First-principles data

Formula & Space group & Case & Functional & Remark & Result \\
\hline
cubic niobium & Im-3m, no. 229 & Os_{Nb} center & optB86b-vdW on r2SCAN geometries & not checked against measurements & E_sol(Os) vs. bulk Os -1.13 eV \\
Zn_5 cluster on the clean ZrN(100) surface & - & lowest-energy isomer identified, without surface reaction & RPBE & the same calculation in r2SCAN+rVV10 missed its lab check; a larger cell may hold a lower, longer shape; the program warned about an electronic state & reaction energy for cluster(N) → cluster(N−1) + isolated adatom, all adsorbed 0.38 eV \\
wurtzite GaN with Zn on 8.33% of the cation sites and Hf on 8.33% of the cation sites & - & (0001) film at +2% biaxial strain, one quasi-random Ga40Zn4Hf4N48 cell & r2SCAN+rVV10 & - & cell volume normalized per cation site 23.93 Å3; ratio of lattice constants c/a 1.560; mean wurtzite internal parameter u 0.3860; average in-plane normal stress, (σ1 + σ2)/2, tension positive 7.4 GPa \\
bare Si0.5Ge0.5(100) in the p(2×2) buckled-dimer reconstruction & - & surface Ge atom (bonded to 2 Ge and Si, and to O and Ru of the adsorbate; 2.7 Å below the adsorbate-free surface's top heavy atom) beside reacted RuO4 (split into ORu (on Ge and Si), 2 × O (on Ge and Si) and O (on Si)), areal coverage of 0.82 per square nanometer & HSE06 ΔSCF on r2SCAN+rVV10 geometries & its lab check passed, but had no case like this; one random arrangement of the alloy; a 3p hole stands in for the 3d one; other products may be lower & Ge 3d5/2 core-level binding energy (CLBE, from the surface's pre-adsorption vacuum level, aligned to one measured peak) 34.55 eV; binding energy offset of the germanium 3d5/2 photoemission peak from the substrate's own peak 0.62 eV \\
monoclinic hafnia & - & nearest-neighbor Y_{Hf}–Sc_{Hf} pair, charge -1, spin 1/2, about C1 symmetry, nucleus: O with 2 Hf at 2.02 to 2.04 Å and 1 Y at 2.29 Å, 2.7 Å from the atom with the most spin & HSE06 & this charge is never the stable one & ¹⁷O principal hyperfine coupling constant (smallest in magnitude) 0.86 MHz; ¹⁷O HFC principal value Aii (second largest in magnitude) 1.06 MHz; ¹⁷O HFC principal value Aii (greatest in magnitude) -29.1 MHz; core-polarisation term of the isotropic ¹⁷O HFCC 8.42 MHz \\
TiO2(101) (anatase, clean surface) & - & N atom (in C8H24N4Ta; bonded to 2 C and Ta, and to Ti of the surface; one of 3 alike) of the adsorbed product of the step Ta(NMe2)5 → Ta(NMe2)4* + NMe2*, areal coverage of 0.86 per square nanometer & PBEsol ΔSCF on r2SCAN+rVV10 geometries & its lab check passed, but had no case like this; the product may have lower forms & N 1s core-level binding energy (CLBE, from the surface's pre-adsorption vacuum level, aligned to one measured peak) 403.79 eV \\
amorphous SiO2 with 4.1 OH per nm² & - & band of the bend of OH bonded to Si (the higher in wavenumber of 2 such; one mode per cell) at the reacting site after the step O-H* + O-Hf(OH)3* → (O)2Hf(OH)2* + H2O (earlier: HfCl4 binds at O-H and loses Cl as HCl, then H2O replaces the grafted group's Cl with OH, releasing HCl (three times)), 1.5 nm² cell & rev-vdW-DF2 & such values missed their lab check in r2SCAN+rVV10; one small patch, and a learned potential made the glass; the product may have lower forms & vibrational frequency in the harmonic approximation 1119 cm^-1 \\
monoclinic (P21/c) ZrO2 with Y on 9.38% of the cation sites and V on 9.38% of the cation sites & - & stress-free, one quasi-random Zr26Y3V3O64 cell & HSE06 on r2SCAN+rVV10 geometries & not checked against measurements; the polar phase is strongly distorted & highest occupied energy level vs. that of the polar Pca2_1 polymorph, aligned on the anions 0.05 eV; anion-aligned conduction band edge, with the polar Pca21 phase's conduction band edge as zero 0.01 eV \\
amorphous In-Ga-O with In:Ga = 3:1 & - & O atom (bonded to 1 In and 2 Ga at 1.82 to 2.14 Å), no defects, quench #8 & LAK on r2SCAN geometries & such values missed their lab check; a learned potential made the glass & ¹⁷O QCC (C_Q) 5.55 MHz \\
amorphous In-Zn-O with In:Zn = 2:1 & - & In atom (bonded to 6 O at 2.10 to 2.28 Å), no defects, quench #5 & LAK on r2SCAN geometries & such values missed their lab check, which had only other elements; a learned potential made the glass & C_Q (e²qQ/h) of ¹¹⁵In 155 MHz \\
single interstitial Ag atom in a-TiO2 & - & defect charge +2, energetically preferred site of each cell, arithmetic mean over cells & r2SCAN & this method missed its lab check; a learned potential made the glass; charge or spin leaves the guest in some cells & distance from Ag to its nearest neighbor 2.08 Å \\
wet-etch step in which aqueous HF2⁻ breaks the Zr-O bond of the ZrO2 cluster model Zr(OH)3-OZr(OH)3 & - & 6 added explicit waters, c(etchant) = 1 mol/L, via initial addition of the new group to the metal & ωB97M-V/SMD//B3LYP-D4 & this method missed its lab check; includes the metal's uptake of water; the metal may hold too few waters; forms with a further bridge, which can be much lower, were left out & Eel(reactant complex) − Eel(separated reactants) -187.9 kJ mol⁻¹; electronic energy of the Zr–F bond-forming first transition state with respect to the separated reactants -168.6 kJ mol⁻¹; electronic energy of the 1st intermediate (target bond intact, non-water ligand added to the metal) minus the sum of the electronic energies of the isolated reactants -219.9 kJ mol⁻¹; electronic energy change from the separated reactants to the second transition state, in which a new Zr–F bond is formed -184.4 kJ mol⁻¹; Eel(INT2) − Eel(separated reactants) with the bond intact and a new non-H2O ligand on the metal -244.4 kJ mol⁻¹; electronic energy of the third transition state relative to the separated reactants (Zr-O forms and Zr-O breaks) -186.2 kJ/mol \\
clean Mo(110) surface after addition of 7.2 Br/nm² & - & recoil ejection of MoBr from the surface, 11.04 eV outward recoil normal to the surface applied to all of MoBr including shared ligands, one trajectory, 10 Mo-Mo, 1 Mo-Br, 2 Br-Mo bonds to the surface, Mo 2.07 Å below the highest atom, A = 0.84 nm², T = 0 K & r2SCAN molecular dynamics & - & force pulling the MoBr fragment back toward the surface at 164.98 fs 1.37 eV/Å; force pulling the MoBr fragment back toward the surface at 207.86 fs 0.88 eV/Å; force pulling the MoBr fragment back toward the surface at 269.58 fs 0.65 eV/Å; force pulling the MoBr fragment back toward the surface at 364.18 fs 0.56 eV/Å \\
As2Se3 in non-crystalline form & - & one CH4 molecule, at one cell's bottleneck, in a ring of 6 As and 5 Se atoms, centred 2.08 Å from the nearest atom of the undisturbed glass, closest contact H to As 2.60 Å & transition-state theory on r2SCAN+rVV10 & not checked against measurements; a learned potential made the glass; one of the path's saddles is unconfirmed, so the barrier may be too low; a lower path may be missing; uncertain by an order of magnitude or more; a real film may be far more permeable & log10 permeability coefficient (mol m⁻¹ s⁻¹ Pa⁻¹) for that cell at 25 °C, dilute gas -37.4; log10 permeability coefficient (mol m⁻¹ s⁻¹ Pa⁻¹) for that cell at 200 °C, dilute gas -29.2; log10 permeability coefficient (mol m⁻¹ s⁻¹ Pa⁻¹) for that cell at 400 °C, dilute gas -24.9 \\
Be-doped GaAlAs2 (P-4m2, 3.12% of Al sites substituted, 3.4×10²⁰ cm⁻³) & - & atomically ordered alloy, neutral dopants on a regular lattice, r2SCAN cell of the dopant-free crystal, SOC off & LAK on r2SCAN geometries & the same calculation in HSE06 missed its lab check & Burstein–Moss shift of the undoped host at the same hole concentration in the rigid-band approximation 0.153 eV; plasma effective mass of holes (undoped host, rigid bands, same carrier density) 0.483 m₀; unscreened free-carrier plasma energy from rigid emptying of the undoped host's valence bands to the same hole concentration 0.988 eV \\
adsorbate-free Ir(111) & - & band of the rock of CH3 bonded to Ir (2 modes per cell) at the reacting site after the step Pt(MeCp)Me3 → Pt(MeCp)Me2* + Me*, cell area 1.0 nm² & rev-vdW-DF2 & not checked against measurements; other bonds also changed, which the equation doesn't show; the product may have lower forms & IIR per cell (E ⊥ surface) 0.6 km/mol \\
organosilicate glass (SiCOH) with one methyl group to three Si (modelled as Si30C10O55H30) & - & reaction Si-O + HBr → Si-Br + H-O of one molecule with one Si-O bond, at one 1.61 Å bond picked as typical, with the attacked Si bonded to 4 O, and the leaving O to 2 Si at an angle of 138° to the bond, with the molecule beside it, before it reacts & r2SCAN+rVV10 & the glass is a bond-switching model & Si–O distance (attacked atom to leaving atom) 1.61 Å; Si(attacked)–Br(molecule) distance 4.40 Å; separation between the incoming molecule's Br and the transferred H 1.44 Å; leaving O–transferred H separation 3.43 Å \\
O vacancy near the interface of amorphous HfO2 on monolayer WSe2 & - & a-HfO2 side, 6.3 Å from interface 1, site with 3 Hf nearest neighbors & TASK & one site in one model; one charge is only metastable; the glass itself may hold the carrier; a nearby site is lower; a lower state of another sort isn't counted; includes a wider rearrangement of the stack; not converged with the cell's size; a lower structure may be missing; the same calculation in HSE06 missed its lab check & ε(+2/+1) − E_VBM (monolayer WSe2) 2.48 eV; ε(+2/0) − E_VBM (monolayer WSe2) 2.37 eV \\
tetragonal niobium trialuminide & I4/mmm, no. 139 & vacancy-mediated potassium diffusion, at an Al lattice site with a paired Al vacancy, rich limits bounded by the pure elements or by spontaneously forming vacancies, no competing compounds included & r2SCAN & this method missed its lab check; an upper bound; diffusion in real samples may be far faster & activation energy of diffusion with equilibrium vacancies, Nb-rich 3.22 eV; activation energy of diffusion with equilibrium vacancies, Al-rich 3.86 eV \\
zircon (ZrSiO4) & - & V_{O} center, μ_tot(q = +2) = 0 μB, μ_tot(q = +1) = 1 μB & HISS & one charge is never the lowest (negative U); one vibration describes it poorly; such barriers missed their lab check, and real ones can be far lower & Eb,p (classical, CC diagram, q = +1 before capture) 0.67 eV; Marcus barrier for hole capture in charge state +1 0.48 eV \\
monoclinic boron carbide & Cm, no. 8 & Cl_{C} center, at the 2a Wyckoff position with 4 B nearest neighbours, average distance 1.56 Å & DD-RSH-CAM & - & ε(3+/2+) − Ev 1.91 eV; Ec − ε(3+/2+) 2.11 eV \\
one Re atom on suspended single-layer 1H-MoTe2 containing one Mo vacancy & - & - & RPBE on r2SCAN+rVV10 geometries & the same calculation in r2SCAN+rVV10 missed its lab check & depth of the deepest binding site below the free-atom energy (positive if bound) 9.23 eV; ETS (through-sheet penetration, free atom = 0) -3.46 eV; energy of the lowest-energy site referenced to the adatom on the pristine sheet -8.49 eV; transition-state energy for passing through the sheet, relative to an adatom on the pristine sheet -2.72 eV \\
As dangling bond (backed by two Ga and one In) with added OH near the interface of Al2O3 on In0.5Ga0.5As(110) & - & 0.6 Å into In0.5Ga0.5As from interface 1 (top (110) face of In0.5Ga0.5As, in contact with Al2O3) & r2SCAN & one site in one model; the defect moves or rebonds away from this site; the site was built around H, so may be tight; a lower structure may be missing; the passivant also bonds to other atoms; a nearby site is lower; a lower state of another sort isn't counted; not checked against measurements & EB vs. free OH radical, positive if bound, constant charge 0 3.08 eV \\
zinc oxide & - & Na_{i} center, net charge +1 e & r2SCAN + T-matrix & not checked against measurements; the defect's scattering is probably a little low; a charged defect's resonance can depend on the cell's size & lowest resonance frequency in phonon scattering from the phase shifts, including broad resonances 2.5 THz \\
initially clean Ni(111) after adsorption of 14.4 S atoms per nm² & - & 0.62 nm² surface cell & r2SCAN+rVV10 & a rebuilt layer, which a real surface needn't reach; its electronic state is in doubt & Q_Bader (mean) of added S bound to 4 Ni -0.53 e; d(S-Ni), mean for added S bonded to 4 Ni 2.190 Å \\
exchange reaction InCl3(g) + Ga(CH3)3(g) → In(CH3)Cl2(g) + Ga(CH3)2Cl(g) & - & - & PBE0-D3(BJ)//ωB97X-D3(BJ) & not checked against measurements & ΔH_rxn at 298 K -51.5 kJ mol⁻¹ \\
S_O defect near the amorphous HfO2/1L MoS2 interface & - & a-HfO2 side, 0.9 Å from interface 2, site with 3 Hf nearest neighbors & r2SCAN+rVV10 & one site in one model; a nearby site is lower; a lower state of another sort isn't counted; includes a wider rearrangement of the stack; the same calculation in HSE06 missed its lab check & effective U for charge state +1 -0.79 eV \\
aluminum nitride & - & As_{Al} center, q = -1, S = 1/2, n_def = 1 × 10²⁰ cm⁻³, T = 300 K, RTA solution, no scattering by free electrons or holes & HSE06 (partly with r2SCAN force constants) + T-matrix and Boltzmann transport & the same calculation in r2SCAN missed its lab check on dopants that give free carriers; the defect's scattering is probably a little low; leaves out scattering by the defect's spin or reorientation; from a small supercell, whose images affect the defect strongly & phonon frequency at 50% cumulative lattice thermal conductivity 4.3 THz; phonon MFP Λ at κ_cum/κL = 50% 64 nm \\
cubic hafnium carbide & Fm-3m, no. 225 & Ge impurity, chemical potentials bounded by the elemental phases or spontaneous vacancy formation, competing compounds not considered & PBEsol on r2SCAN geometries & the same calculation in r2SCAN missed its lab check & equilibrium activation energy Q for diffusion via Hf vacancies in the Hf-rich limit, measured from its lowest-energy site 15.01 eV; equilibrium activation energy for diffusion by the C vacancy mechanism, relative to its most stable site (Hf-rich limit) 3.33 eV; equilibrium activation energy for diffusion by the Hf vacancy mechanism, relative to its most stable site (C-rich limit) 11.36 eV; equilibrium activation energy Q for diffusion via C vacancies in the C-rich limit, measured from its lowest-energy site 4.55 eV \\
the reaction Co(CH2CHCH2)(CO)3* → Co(CH2CHCH2)(CO)2* + CO* on Co/Si-terminated CoSi2(110) & - & - & optB88-vdW//rev-vdW-DF2 & the same calculation in rev-vdW-DF2 missed its lab check; an adsorbed state has a lower form, perhaps behind a barrier; DFT didn't follow the whole path & barrier height from the adsorbed reactant to the transition state 0.16 eV \\
4H-SiC (P63mc) with Cd on 1.56% of the C sites (7.6×10²⁰ cm⁻³) & - & periodic array of neutral dopants, site beside 4 Si (hexagonal), at the undoped r2SCAN lattice, site symmetry 3m & r2SCAN & not checked against measurements & avg. NN bond length at the Cd atom 2.276 Å; smallest first-neighbour distance around cadmium 2.252 Å; longest Cd nearest-neighbor bond length 2.284 Å; Cd offset from the regular lattice position 0.08 Å; total magnetic moment per dopant 2 μ_B; mean radius R1 of the replaced atom's first coordination shell in the dopant-free host 1.886 Å \\
Ta,N-codoped polar orthorhombic Hf0.5Zr0.5O2 (Pca2₁) with Ta on 12.5% of cation sites and N on 6.25% of anion sites & - & cell and ions relaxed to zero stress, single Hf14Zr14Ta4O60N4 SQS cell, single-domain state, 1 along the long axis, 3 along P measured from the fluorite phase & HSE06 & not checked against measurements & 33 component of the piezoelectric strain tensor d -0.9 pm/V; 31 component of the piezoelectric strain tensor d -5.2 pm/V; 32 component of the piezoelectric strain tensor d -2.0 pm/V; 15 component of the piezoelectric strain tensor d -4.8 pm/V; 24 component of the piezoelectric strain tensor d 6.8 pm/V; thin-film piezoelectric coefficient d33,f along c, substrate-clamped -2.87 pm/V \\